Formula	Symmetry	System	Method	Remark	Static permittivity	measured
AlAs	P6$_3$mc	fixed AlP cell	DFT-PBEsol	-	10.8	unstrained AlAs (zincblende, F-43m): static permittivity 10.1 (300 K)
wurtzite AlSb	P6$_3$mc	-	DFT-PBEsol	doubtful	13.0	AlSb (zincblende, F-43m): static permittivity 11
zircon-type ScPO$_4$	I4$_1$/amd	-	DFT-PBEsol	-	11.4	-
ordered Si$_{0.5}$Ge$_{0.5}$O$_2$	P-42$_1$m	-	DFT-PBE	-	13.8	-
ordered Sc$_{0.5}$In$_{0.5}$N	R-3m	at p = 4 GPa	DFT-PBE	-	43.8	-
K$_3$ClI$_2$	P-3m1	biaxially strained by +2.4% in the (11-20) plane	DFT-PBEsol	-	6.1	-
anatase-type ZrO2	I41/amd	+1% uniaxial strain along [001]	DFT-PBEsol	-	15.4	ZrO2 (phase not stated): static permittivity 25 (gate dielectric)
KNaLi2Se2	P4mm	-	PBE+D3(BJ)	-	9.8	-